binary-encounter-Bethe (BEB) theory on G0W0 levels//ωB97X-D3(BJ) gives gaseous CoCp(CO)(thf) (name: carbonyl(cyclopentadienyl)(tetrahydrofuran)cobalt) (remark: not checked against measurements; a ground state's spin is unsure) a 8 eV total electron ionisation (EI) cross-section of 0.353 Å², a 10 eV total electron ionisation (EI) cross-section of 1.30 Å², a 12 eV total electron ionisation (EI) cross-section of 2.40 Å², a 15 eV total electron ionisation (EI) cross-section of 5.20 Å², a 20 eV total electron ionisation (EI) cross-section of 11.4 Å² and a 30 eV total electron ionisation (EI) cross-section of 21.2 Å².
G0W0@ωB97X-D3(BJ)//ωB97X-D3(BJ) gives gaseous PdCp(allyl) (name: (allyl)(cyclopentadienyl)palladium) (remark: not checked against measurements) a BE of occupied level 1 (levels counted from the highest, degeneracies grouped) of 7.1 eV, a BE of occupied level 2 (levels counted from the highest, degeneracies grouped) of 8.1 eV, a BE of occupied level 3 (levels counted from the highest, degeneracies grouped) of 9.0 eV, a BE of occupied level 4 (levels counted from the highest, degeneracies grouped) of 9.3 eV, a BE of occupied level 5 (levels counted from the highest, degeneracies grouped) of 9.8 eV and a BE of occupied level 6 (levels counted from the highest, degeneracies grouped) of 10.3 eV.
rev-vdW-DF2 predicts that MoF<sub>6</sub>(a) → MoF<sub>5</sub>(a) + F(a) on the Mo(321) surface with a preadsorbed oxygen density of 10.8 atoms/nm² (supercell area of 1.11 nm²) (remark: the layer rearranges into a higher form than its reference, and a lower one may exist; further bonds break past the saddle) has a d(Mo–F) at the transition state for the bond being cleaved of 2.86 Å, an abs(ν<sub>imag</sub>) at the TS, rigid slab of 59 cm-1, a q<sub>ads</sub>(TS), net Bader charge of -1.47 e and a ZPVE correction to the forward barrier height of 0.00 eV.
HISS gives O_i point defect near the interface of a-ZrO<sub>2</sub> on a-Al<sub>2</sub>O<sub>3</sub> (in a-ZrO<sub>2</sub>, 4.4 Å from interface 2, nearest neighbours 2 O + 1 Zr (q = +2) and 3 Zr (q = -2)) (remark: one site in one model; the glass itself may hold the carrier; the same calculation in HSE06 missed its lab check) an ε(+2/+1) − E<sub>VBM</sub>, a-ZrO<sub>2</sub> of 0.77 eV.
HSE06 gives C<sub>O</sub>-Al<sub>Hf</sub> in ordered Hf<sub>0.5</sub>Zr<sub>0.5</sub>O<sub>2</sub> in Pc (polar orthorhombic phase, Hf and Zr in alternate (001) planes, charge 0, spin 1/2, on the O site with 2 Hf and 1 Zr at a mean 2.11 Å, about C1 symmetry, nucleus: Zr with 7 O at 2.09 to 2.26 Å, 3.15 Å from the atom with the most spin) (remark: the isotropic part is numerically unsure by about 3 MHz; the isotropic part lacks core polarization) a ⁹¹Zr principal hyperfine coupling constant of smallest magnitude of -11.4 MHz, an intermediate-magnitude principal value of the ⁹¹Zr hyperfine tensor of -11.7 MHz and a largest-magnitude principal value of the ⁹¹Zr hyperfine tensor of -16.1 MHz.
ωB97X-D3(BJ) predicts that the gas-phase oxidative addition Ir(Me-amd)(CO) + Si2H6 → Ir(Me-amd)(SiH3)2(CO) (Me-amd: N,N'-dimethylacetamidinate) has a cleaved Si-Si bond distance in the product of 2.84 Å, a product Mayer bond order (MBO) for the broken Si–Si bond of 0.23, a length of the newly formed Ir–Si bond in the product of 2.32 Å and a Hirshfeld partial charge on Ir in the reaction product of 0.09 e.
RPBE//r2SCAN+rVV10 gives the reaction Si3H8(g) → Si2H5* + SiH3* (dissociative adsorption; Si2H5 goes to the Ge atom and SiH3 to the Sn atom) at neighbouring atoms of two dimers in one row (bare Ge and bare Sn) on otherwise H-covered Ge(001)-2×1 (2.56 nm² cell) (remark: not checked against measurements) a precursor-state adsorption energy before reaction (negative = bound) of 0.41 eV and a reaction energy from separated reactants to product of -0.75 eV.
DD-PBE0 on HSE06 geometries predicts that N<sub>O</sub>-Al<sub>Si</sub> in Si<sub>2</sub>N<sub>2</sub>O in Cmc2<sub>1</sub> (charge 0, spin 1, about C1 symmetry, nucleus: O with 2 Si at 1.62 to 1.63 Å, 5.16 Å from the atom with the most spin) has an isotropic part of the ¹⁷O hyperfine tensor of -1.11 MHz, a uniaxial hyperfine constant b of the oxygen-17 nucleus (A∥ = a + 2b) of -0.23 MHz, a ¹⁷O nuclear quadrupole coupling e²Qq/h of -5.32 MHz and a ∫(ρ↑ − ρ↓) dV over the atom's Voronoi cell of 0.002 electrons.
harmonic transition-state theory on RPBE//rev-vdW-DF2 predicts that the elementary step SiH<sub>2</sub>OH* → SiH<sub>2</sub>* + OH* over Mo/Si-terminated MoSi<sub>2</sub>(110) (tetragonal phase) has a log10 of the rate constant of the forward reaction in s⁻¹ at 200 °C of 3.7, a log10 of the rate constant of the forward reaction in s⁻¹ at 300 °C of 5.1, a log10 of the rate constant of the forward reaction in s⁻¹ at 400 °C of 6.2 and a log10 of the reverse rate constant in s⁻¹ at 300 °C, per site at unit coverages of 6.8.
PBEsol predicts that the band of the W-F stretch of F bonded to W (mixed with the bend of OH bonded to Ga and W; the higher in wavenumber of 2 such; one mode per cell) at the reacting site after the step O-H* + WF6 → O-WF5* + HF on amorphous InGaZnO<sub>4</sub> with a surface OH density of 6.9 nm⁻² (1.2 nm² surface cell) (remark: such values missed their lab check in r2SCAN+rVV10; one small patch, and a learned potential made the glass; the product may have lower forms) has a harm. freq. of 658 cm-1.
binary-encounter-Bethe (BEB) theory on G0W0 levels//ωB97X-D3(BJ) predicts that gaseous Mg(OiPr)2 (name: diisopropoxomagnesium) (remark: not checked against measurements) has a 70 eV total electron ionisation (EI) cross-section of 24.2 Å², a 100 eV total electron ionisation (EI) cross-section of 23.6 Å², a 200 eV total electron ionisation (EI) cross-section of 18.8 Å², a 500 eV total electron ionisation (EI) cross-section of 11.1 Å² and a 1000 eV total electron ionisation (EI) cross-section of 6.71 Å².
transition-state theory on r2SCAN+rVV10 gives the reaction SiH3CH3(g) → SiH2CH3* + H* (dissociative adsorption; SiH2CH3 goes to the Ge atom and H to the Si atom) at the two atoms of one dimer (bare Si and bare Ge) on clean Si<sub>0.5</sub>Ge<sub>0.5</sub>(001)-(2×1) at the in-plane lattice constant of Si (−2.0% strain) (2.36 nm² supercell) (remark: this method missed its lab check on barriers; one random arrangement of the alloy) a base-10 logarithm of the per-site rate (s⁻¹, per free site) of barrier crossing from the gas at 1 Torr and 400 °C of 3.2, a base-10 logarithm of the per-site rate (s⁻¹, per free site) of barrier crossing from the gas at 1 Torr and 600 °C of 3.0, a base-10 logarithm of the per-site rate (s⁻¹, per free site) of barrier crossing from the gas at 1 Torr and 800 °C of 3.0, a base-10 logarithm of the per-site rate (s⁻¹, per free site) of barrier crossing from the gas at 1 Torr and 1000 °C of 2.9, a log k (base 10, s⁻¹) referenced to the adsorbed state, T = 400 °C of 9.5 and a log k (base 10, s⁻¹) referenced to the adsorbed state, T = 600 °C of 10.2.
r2SCAN+rVV10 predicts that the reaction Zn(C2H5)2(g) + NH2* → NH(ZnC2H5)* + C2H6(g) (exchange with a surface group; the two bonds swap partners) at a surface Ga atom on GaN(0001) with co-adsorbed H on surrounding sites (0.75 ML H coverage, H on an adjacent Ga, 1.05 nm² surface cell) (remark: not checked against measurements; the surface rearranged as it relaxed) has a precursor-state adsorption energy before reaction (negative = bound) of -0.79 eV, a ΔE<sub>rxn</sub> from the separated reactants to the separated products of -0.72 eV, a reaction energy to the adsorbed product state, referenced to the separated reactants, before desorption of -1.25 eV and a product desorption energy of 0.53 eV.
r2SCAN ΔSCF on r2SCAN+rVV10 geometries predicts that an O atom (in C12H10Co2O6; bonded to C, and to Zr of the surface; O-C 1.24 Å, O-surface Zr 2.22 Å) of reacted dicobalt hexacarbonyl tert-butylacetylene (rearranged) on pristine monoclinic ZrO<sub>2</sub>(-111) (θ = 0.75 nm⁻²) (remark: not checked against measurements; other products may be lower) has a core-level O 1s binding-energy shift (relative to O bonded to C in gaseous CCTBA) of -2.64 eV, an initial-state part of the O 1s shift (relative to O bonded to C in gaseous CCTBA) of -1.21 eV and a final-state (screening) part of the O 1s shift (relative to O bonded to C in gaseous CCTBA) of -1.43 eV.
rev-vdW-DF2 gives CH3CH(CH3)OH adsorbed on Rh(111) precovered with 1.9 (MeCp) per nm² (1.57 nm² cell) (remark: this method missed its lab check on clean surfaces; the clean surface's cell may differ in width; it binds differently on the clean surface) an adsorption energy relative to that on the clean surface (positive = destabilized) of 0.12 eV.
transition-state theory on PBEsol with r2SCAN+rVV10's prefactor predicts that a single Co adatom on Cu(110) with both in-plane lattice constants reduced by 1.5% (remark: not checked against measurements) has a single-path hopping rate in the second most favorable direction at 25 °C of 1.3e-16 s⁻¹, a single-path hopping rate in the second most favorable direction at 100 °C of 7.1e-11 s⁻¹, a single-path hopping rate in the second most favorable direction at 250 °C of 0.00025 s⁻¹ and a single-path hopping rate in the second most favorable direction at 400 °C of 1.0 s⁻¹.
PBEsol on r2SCAN geometries gives dissolved K in TaN in P-62m (rich limits set by the pure elements or spontaneous vacancies, ignoring other compounds) (remark: the same calculation in r2SCAN missed its lab check; may not be converged with the cell's size; this route is in doubt) an equilibrium E<sub>a</sub> for Ta-vacancy-assisted diffusion from the ground-state site, Ta-rich of 7.43 eV and a Q (V_Ta mechanism, equilibrium, N-rich, from the most stable site) of 4.74 eV.
DD-PBE0 on HSE06 geometries predicts that B on Si's site next to interstitial Li in alpha-quartz SiO2 in P3221 (charge -1, spin 1/2, about C1 symmetry) (remark: this charge is never the stable one) has a total spin population on the B atoms of 0.00 electrons, a total spin population on the Li atoms of 0.19 electrons, a total spin population on the O atoms of 0.38 electrons and a total spin population on the Si atoms of 0.43 electrons.
B3LYP-D4/C-PCM gives the aqueous cleavage of the Si-N bond of Si(OSiH3)3-NHSiH3 (a cluster model of silicon oxynitride) by HF2⁻ with NH4⁺ (3 further explicit waters, etchant at 1 mol/L, its parts already together, associative path) (remark: this method missed its lab check; ωB97M-V's Si-N barriers are far below those from measured etch rates) a rise in G at 25 °C evaluated between the same two points as the ωB97M-V barrier of 59.9 kJ mol⁻¹.
DD-r2SCAN gives Ge on Si's site next to Zn on Si's site in diamond cubic Si in Fd-3m (net spin 2 μB at charge 0 and 1 μB at charge -1) (remark: the spin is unsure) an E(-/0) - E<sub>VBM</sub> of 0.30 eV and an E<sub>CBM</sub> - E(-/0) of 0.85 eV.
HSE06 gives Cu<sub>i</sub>-S<sub>O</sub> in m-HfO<sub>2</sub> (most stable configuration of each charge state) (remark: not checked against measurements) a min eig(P<sub>ij</sub>), elastic dipole tensor, q = +1, E<sub>F</sub> − E<sub>VBM</sub> = 0 (positive for expansion) of 5.8 eV, an elastic dipole tensor, middle principal component, q = +1, E<sub>F</sub> at VBM, positive if the defect expands the lattice of 11.1 eV and a largest principal value of the elastic dipole tensor in charge state +1 with the Fermi level at the VBM (positive for lattice expansion) of 29.3 eV.
r2SCAN+rVV10 gives a surface Ga atom (bonded to 3 As, and to S of the adsorbate; 0.4 Å below the adsorbate-free surface's top heavy atom) beside intact adsorbed H2S on bare GaAs(110) (coverage 0.74 per nm²) a shortest Ga–As bond length of 2.44 Å, a longest Ga–As bond of 2.45 Å and a substrate–adsorbate bond distance d(Ga–S) of 2.51 Å.
r2SCAN gives w-ZnS:Ca with Ca at 41.7% of cation sites (fully relaxed Zn<sub>28</sub>Ca<sub>20</sub>S<sub>48</sub> supercell, one special quasi-random structure) (remark: not checked against measurements) an a of 4.186 Å and a c-axis length of 6.155 Å.
RPBE//rev-vdW-DF2 predicts that SiClCH₃(a) → CH₃(a) + SiCl(a), Ti₅Si₃(0001), Si/Ti termination (remark: the program warned about an electronic state) has a transition-state energy relative to the adsorbed reactant of 1.36 eV.
HSE06 on r2SCAN geometries gives an O atom (bonded to 3 In; 3.56 Å from the defect) at an O vacancy (charge +2; the missing O was bonded to 4 In; nearest metals In at 2.3 Å, In at 2.7 Å, In at 2.7 Å, In at 2.8 Å and In at 3.4 Å) in amorphous InZnO_x (In/Zn = 5/1) (remark: such values missed their lab check; a learned potential made the glass) a ¹⁷O C_Q of 2.79 MHz.
HSE06 gives Ga on Al's site next to N on O's site in α-Al2O3 in R-3c (charge +2, spin 1/2, about C1 symmetry, nucleus: Ga with 5 O at 1.82 to 2.13 Å, part of the defect, 2.64 Å from the atom with the most spin) a C<sub>Q</sub>(⁶⁹Ga) of 31.6 MHz, a nuclear quadrupole coupling asymmetry η of 0.27, a ∫(ρ↑ − ρ↓) dV over the atom's Voronoi cell of 0.004 electrons, a s contribution to the site's PAW-sphere spin magnetisation of -0.002 electrons, a site-projected net spin of p character (PAW sphere) of -0.003 electrons and a d-orbital spin population in the atom's PAW sphere of 0.004 electrons.
TASK on r2SCAN+rVV10 geometries predicts that the TaN/o-Hf<sub>0.5</sub>Zr<sub>0.5</sub>O<sub>2</sub>/TaN stack in short circuit ((001)-oriented Pca2_1 film, Ta-terminated (111) electrodes) (8 cation planes thick, ordered alloy, rock-salt TaN strained to fit the film, abrupt single-domain model, polarization counted from cubic fluorite, with 1 O added for each outermost cation at its top interface) (remark: not checked against measurements; an electrode reconstructed; such voltages were far off in lab checks, mostly with the wrong sign) has a built-in voltage V<sub>bi</sub> (top minus bottom electron barrier, D = 0) of -0.70 V.
r2SCAN+rVV10 with HSE06 band edges predicts that the point defect I<sub>Se</sub> in cristobalite-like GeSe<sub>2</sub> in I-42d (remark: such peaks were too low in GaN; this method missed its lab check on levels) has a photoluminescence peak energy for radiative recombination of a valence-band hole with the defect in charge state -1 of 0.92 eV.
rev-vdW-DF2 gives the reaction HBr* → Br* + H* on Al/Sc-terminated Al3Sc(111) precovered with 8.6 Br per nm² (1.16 nm² cell) (remark: not checked against measurements) a reaction energy for separately adsorbed reactants and products of -0.56 eV.
r2SCAN+rVV10 gives polar orthorhombic (Pca21) HfO2 with Ca on 3.12% of the cation sites, compensating vacancies on 1.56% of the O sites and uncompensated vacancies on 3.12% of the O sites (stress-free, one quasi-random Hf31CaO61 cell, single domain, axis 1 the long one and 3 along the polarization as counted from fluorite) (remark: not checked against measurements) a piezoelectric stress coefficient e<sub>33</sub> of -1.49 C/m2, a piezoelectric stress coefficient e<sub>31</sub> of -1.28 C/m2, a piezoelectric stress coefficient e<sub>32</sub> of -1.35 C/m2, a piezoelectric stress coefficient e<sub>15</sub> of -0.19 C/m2 and a piezoelectric stress coefficient e<sub>24</sub> of 0.56 C/m2.
rev-vdW-DF2 gives an ordered monolayer of the alcohol C8H18O (R-OH → RO* + ½ H2, R = octyl) on bare Ir(111) (5.24 molecules per nm², 1 per cell) (remark: this kind of calculation missed its lab check; such changes were mostly too negative) a work function change upon coating of -1.36 eV.
a collision-limit estimate on ωB97M(2)//PBE0-D3(BJ) gives the gas-phase reaction Pt(CO)3(PH3) → Pt(CO)2(PH3) + CO (remark: not checked against measurements) an upper-limit estimate of log10(k<sub>∞</sub> / s⁻¹) at T = 200 °C of 10.9 and an upper-limit estimate of log10(k<sub>∞</sub> / s⁻¹) at T = 300 °C of 12.2.